Relaxed structures from a DFT study of SiH3F adsorbed on Si-terminated ZrSi2(021) (axes c < a < b)

They can include metastable forms and reference structures, such as a clean host or a free molecule. Learned potentials proposed many of the starting structures, and made any amorphous part.

A slab (FH3Si37Zr18), relaxed in rev-vdW-DF2 with the first 30 atoms held:
59
Lattice="9.9472 0 0 -3.7619 9.2084 0 0 0 25" pbc="T T F"
Si 2.498 0.55 6
Si 4.559 3.619 6
Si 6.621 6.689 6
Si 7.399 1.712 6.352
Si -0.487 4.781 6.352
Si 1.575 7.851 6.352
Zr 9.669 0.187 7.045
Zr 1.783 3.256 7.045
Zr 3.845 6.326 7.045
Zr 4.782 1.242 7.301
Zr 6.844 4.311 7.301
Zr -1.041 7.381 7.301
Si -0.833 2.787 7.994
Si 1.229 5.856 7.994
Si 3.291 8.926 7.994
Si 2.007 0.879 8.345
Si 4.068 3.949 8.345
Si 6.13 7.018 8.345
Si 5.917 2.707 9.291
Si -1.969 5.777 9.291
Si 0.093 8.846 9.291
Si 8.756 0.8 9.642
Si 0.871 3.869 9.642
Si 2.932 6.939 9.642
Zr 3.141 2.345 10.335
Zr 5.202 5.414 10.335
Zr -2.683 8.484 10.335
Zr 6.14 0.33 10.591
Zr 8.202 3.4 10.591
Zr 0.316 6.469 10.591
Si 0.512 1.878 11.278
Si 2.572 4.954 11.284
Si 4.641 8.024 11.278
Si 5.401 3.054 11.653
Si -2.481 6.128 11.663
Si -0.426 9.187 11.663
Si 7.225 1.828 12.587
Si -0.649 4.896 12.597
Si 1.408 7.957 12.597
Si 2.252 2.938 13.001
Si 4.317 6.012 13
Si -3.557 9.07 13.014
Zr 4.56 1.396 13.628
Zr 6.617 4.459 13.628
Zr -1.251 7.522 13.657
Zr -0.398 2.487 13.866
Zr 1.67 5.56 13.944
Zr 3.733 8.636 13.866
Si 1.815 1.011 14.536
Si 3.921 4.049 14.466
Si 5.935 7.145 14.536
Si 7.021 1.965 14.923
Si -0.899 5.017 14.93
Si 1.201 8.143 14.93
H 1.663 5.562 16.024
Si 2.616 4.935 17.046
H 2.552 3.454 17.082
H 3.956 5.568 17.07
F 1.842 5.454 18.373

A slab (FH3Si37Zr18), relaxed in rev-vdW-DF2 with the first 30 atoms held:
59
Lattice="9.9472 0 0 -3.7619 9.2084 0 0 0 25" pbc="T T F"
Si 2.498 0.55 6
Si 4.559 3.619 6
Si 6.621 6.689 6
Si 7.399 1.712 6.352
Si -0.487 4.781 6.352
Si 1.575 7.851 6.352
Zr 9.669 0.187 7.045
Zr 1.783 3.256 7.045
Zr 3.845 6.326 7.045
Zr 4.782 1.242 7.301
Zr 6.844 4.311 7.301
Zr -1.041 7.381 7.301
Si -0.833 2.787 7.994
Si 1.229 5.856 7.994
Si 3.291 8.926 7.994
Si 2.007 0.879 8.345
Si 4.068 3.949 8.345
Si 6.13 7.018 8.345
Si 5.917 2.707 9.291
Si -1.969 5.777 9.291
Si 0.093 8.846 9.291
Si 8.756 0.8 9.642
Si 0.871 3.869 9.642
Si 2.932 6.939 9.642
Zr 3.141 2.345 10.335
Zr 5.202 5.414 10.335
Zr -2.683 8.484 10.335
Zr 6.14 0.33 10.591
Zr 8.202 3.4 10.591
Zr 0.316 6.469 10.591
Si 0.512 1.878 11.278
Si 2.572 4.954 11.284
Si 4.641 8.024 11.278
Si 5.401 3.054 11.654
Si -2.481 6.128 11.663
Si -0.426 9.188 11.663
Si 7.226 1.828 12.587
Si -0.648 4.896 12.597
Si 1.408 7.957 12.597
Si 2.253 2.938 13.001
Si 4.317 6.012 13.001
Si -3.557 9.07 13.013
Zr 4.56 1.396 13.628
Zr 6.617 4.459 13.628
Zr -1.251 7.522 13.656
Zr -0.398 2.487 13.867
Zr 1.67 5.56 13.944
Zr 3.733 8.636 13.866
Si 1.815 1.012 14.536
Si 3.921 4.048 14.466
Si 5.935 7.145 14.536
Si 7.021 1.965 14.923
Si -0.899 5.017 14.93
Si 1.201 8.143 14.93
H 1.662 5.56 16.026
Si 2.617 4.934 17.047
H 2.549 3.453 17.084
H 3.958 5.564 17.067
F 1.848 5.458 18.376

A slab (FH3Si37Zr18), relaxed in rev-vdW-DF2 with the first 30 atoms held:
59
Lattice="9.9472 0 0 -3.7619 9.2084 0 0 0 25" pbc="T T F"
Si 2.498 0.55 6
Si 4.559 3.619 6
Si 6.621 6.689 6
Si 7.399 1.712 6.352
Si -0.487 4.781 6.352
Si 1.575 7.851 6.352
Zr 9.669 0.187 7.045
Zr 1.783 3.256 7.045
Zr 3.845 6.326 7.045
Zr 4.782 1.242 7.301
Zr 6.844 4.311 7.301
Zr -1.041 7.381 7.301
Si -0.833 2.787 7.994
Si 1.229 5.856 7.994
Si 3.291 8.926 7.994
Si 2.007 0.879 8.345
Si 4.068 3.949 8.345
Si 6.13 7.018 8.345
Si 5.917 2.707 9.291
Si -1.969 5.777 9.291
Si 0.093 8.846 9.291
Si 8.756 0.8 9.642
Si 0.871 3.869 9.642
Si 2.932 6.939 9.642
Zr 3.141 2.345 10.335
Zr 5.202 5.414 10.335
Zr -2.683 8.484 10.335
Zr 6.14 0.33 10.591
Zr 8.202 3.4 10.591
Zr 0.316 6.469 10.591
Si 0.513 1.879 11.277
Si 2.572 4.953 11.287
Si 4.64 8.023 11.279
Si 5.396 3.056 11.657
Si -2.483 6.127 11.661
Si -0.428 9.19 11.664
Si 7.223 1.831 12.589
Si -0.652 4.896 12.596
Si 1.408 7.956 12.597
Si 2.246 2.941 12.997
Si 4.312 6.017 13.003
Si -3.56 9.077 13.01
Zr 4.556 1.401 13.632
Zr 6.611 4.462 13.632
Zr -1.259 7.524 13.652
Zr -0.399 2.49 13.865
Zr 1.659 5.562 13.934
Zr 3.732 8.639 13.864
Si 1.816 1.022 14.536
Si 3.916 4.044 14.461
Si 5.944 7.149 14.52
Si 7.022 1.965 14.926
Si -0.905 5.024 14.927
Si 1.181 8.153 14.928
H 1.598 5.399 16.046
H 3.732 6.628 16.703
Si 2.42 6.087 17.129
H 1.528 7.086 17.777
F 2.672 4.883 18.171

A slab (FH3Si37Zr18), relaxed in rev-vdW-DF2 with the first 30 atoms held:
59
Lattice="9.9472 0 0 -3.7619 9.2084 0 0 0 25" pbc="T T F"
Si 2.498 0.55 6
Si 4.559 3.619 6
Si 6.621 6.689 6
Si 7.399 1.712 6.352
Si -0.487 4.781 6.352
Si 1.575 7.851 6.352
Zr 9.669 0.187 7.045
Zr 1.783 3.256 7.045
Zr 3.845 6.326 7.045
Zr 4.782 1.242 7.301
Zr 6.844 4.311 7.301
Zr -1.041 7.381 7.301
Si -0.833 2.787 7.994
Si 1.229 5.856 7.994
Si 3.291 8.926 7.994
Si 2.007 0.879 8.345
Si 4.068 3.949 8.345
Si 6.13 7.018 8.345
Si 5.917 2.707 9.291
Si -1.969 5.777 9.291
Si 0.093 8.846 9.291
Si 8.756 0.8 9.642
Si 0.871 3.869 9.642
Si 2.932 6.939 9.642
Zr 3.141 2.345 10.335
Zr 5.202 5.414 10.335
Zr -2.683 8.484 10.335
Zr 6.14 0.33 10.591
Zr 8.202 3.4 10.591
Zr 0.316 6.469 10.591
Si 0.512 1.879 11.278
Si 2.571 4.954 11.301
Si 4.64 8.024 11.278
Si 5.398 3.055 11.652
Si -2.479 6.128 11.659
Si -0.425 9.186 11.659
Si 7.224 1.829 12.588
Si -0.642 4.898 12.597
Si 1.408 7.95 12.597
Si 2.249 2.937 13
Si 4.317 6.016 13
Si -3.556 9.07 13.017
Zr 4.559 1.394 13.614
Zr 6.619 4.461 13.614
Zr -1.253 7.523 13.649
Zr -0.399 2.487 13.866
Zr 3.732 8.637 13.866
Zr 1.676 5.556 13.981
Si 3.936 4.039 14.448
Si 1.82 1.016 14.539
Si 5.933 7.14 14.539
Si 7.018 1.968 14.925
Si -0.904 5.018 14.925
Si 1.198 8.147 14.925
F 1.852 5.434 16.513
H 2.831 3.281 17.461
H 4.212 5.335 17.474
Si 2.857 4.754 17.633
H 2.238 5.163 18.922

A slab (FH3Si37Zr18), relaxed in rev-vdW-DF2 with the first 30 atoms held:
59
Lattice="9.9472 0 0 -3.7619 9.2084 0 0 0 25" pbc="T T F"
Si 2.498 0.55 6
Si 4.559 3.619 6
Si 6.621 6.689 6
Si 7.399 1.712 6.352
Si -0.487 4.781 6.352
Si 1.575 7.851 6.352
Zr 9.669 0.187 7.045
Zr 1.783 3.256 7.045
Zr 3.845 6.326 7.045
Zr 4.782 1.242 7.301
Zr 6.844 4.311 7.301
Zr -1.041 7.381 7.301
Si -0.833 2.787 7.994
Si 1.229 5.856 7.994
Si 3.291 8.926 7.994
Si 2.007 0.879 8.345
Si 4.068 3.949 8.345
Si 6.13 7.018 8.345
Si 5.917 2.707 9.291
Si -1.969 5.777 9.291
Si 0.093 8.846 9.291
Si 8.756 0.8 9.642
Si 0.871 3.869 9.642
Si 2.932 6.939 9.642
Zr 3.141 2.345 10.335
Zr 5.202 5.414 10.335
Zr -2.683 8.484 10.335
Zr 6.14 0.33 10.591
Zr 8.202 3.4 10.591
Zr 0.316 6.469 10.591
Si 0.511 1.883 11.287
Si 2.578 4.954 11.279
Si 4.636 8.018 11.277
Si 5.402 3.058 11.661
Si -2.49 6.121 11.664
Si -0.427 9.195 11.657
Si 7.233 1.827 12.595
Si -0.653 4.887 12.597
Si 1.399 7.97 12.589
Si 2.25 2.948 13.004
Si 4.326 6.008 13.009
Si -3.578 9.08 12.997
Zr 4.549 1.392 13.633
Zr -1.268 7.54 13.632
Zr 6.627 4.454 13.652
Zr -0.403 2.493 13.934
Zr 1.67 5.569 13.863
Zr 3.724 8.629 13.864
Si 1.854 0.974 14.461
Si 3.884 4.08 14.519
Si 5.939 7.161 14.535
Si 6.981 1.954 14.927
Si -0.881 5.083 14.928
Si 1.199 8.104 14.926
H -0.466 2.336 16.044
H 1.68 3.559 16.683
Si 0.37 3.022 17.119
H -0.515 4.025 17.771
F 0.624 1.82 18.162
